{"compound": "In3GaP2Sb2", "space_group": "Pm", "method": "DFT-HSE06", "electronic DOS in a window of about ±0.2 eV centered on the Fermi energy [states/eV per atom]": 0.040}